We ran PBEsol ΔSCF on r²SCAN geometries on C on Si's site next to a vacancy of Si in alpha-quartz SiO2 in P3221 (charge 0, atom: C with 4 O at 1.36 to 1.48 Å, part of the defect) (remark: such values missed their lab check) and found that its C 1s core-level binding energy shift relative to substitutional C on the Si site in charge state 0 is -0.47 eV.